formula & space group & case & functional & hole effective mass m$_{h}$* harmonically averaged over directions [m₀] \\
\hline
CdZn2Te3 & P3m1 & +2% uniaxial strain along [1-100], other dimensions held & PBEsol+D3 & 0.147 \\